Calculated properties

Ru₂Si (ruthenium silicide) (space group #62), C interstitial next to the Ru vacancy, Ru vacancy (4c, nearest neighbour Si at 2.45 Å) / RPBE + defect scattering theory (remark: not checked against measurements) / direction-averaged residual resistivity per atomic percent in the dilute limit: 45.9 μΩ cm per at.%
PtAl₂ (platinum dialuminide) (space group #225), O interstitial next to the Al vacancy / PBEsol + defect scattering theory (remark: not checked against measurements; a host atom left its site as it relaxed; spin-orbit coupling would change it; only metastable, as the same atoms are lower as a pair; another form has nearly the same energy) / residual resistivity per atomic percent in the dilute limit: 13.6 μΩ cm per at.%
NbSi2 (space group P6222), P on Si's site near Si on Nb's site / PBEsol + defect scattering theory (remark: not checked against measurements; less reliable, as a host atom has left its site; another form has nearly the same energy) / direction-averaged residual resistivity per atomic percent in the dilute limit: 63.5 μΩ cm per at.%
CuAl₂ (copper dialuminide) (space group #140), added Al atom, on a Cu site, having kicked out the Cu atom / PBEsol + defect scattering theory (remark: not checked against measurements; less reliable, as a host atom has left its site) / direction-averaged residual resistivity per atomic percent in the dilute limit: 4.68 μΩ cm per at.%